Calculated properties

## Cs$_{5}$CuBi$_{2}$ [R$\bar{3}$m], (11$\bar{2}$0) facet, film thickness 6.4 Å
HSE06 results
calculated band gap: 0.43 eV

## La3Ir2 [R-3], Y substituting for La (14-fold site), 1 in 18
PBEsol results
lattice constant a: 8.798 Å
lattice constant c: 17.10 Å
mean distance from the doped site to its 14 nearest neighbours: 3.258 Å
change in volume per atom: -0.224 %

## A15 Cr$_{3}$Rh, Cu-on-Rh substitution (Cu$_\text{Rh}$), 1/8 substitution
r2SCAN-L results
density of states within about 0.4 eV of the Fermi level: 1.384 states/eV per atom

## K$_{5}$AuCl$_{4}$ [C2/m], (010) facet, film thickness 8.9 Å
r2SCAN+D3(BJ)+SOC results
remark: doubtful: it includes the strain energy of another functional's geometry
surface energy: 0.34 J/m²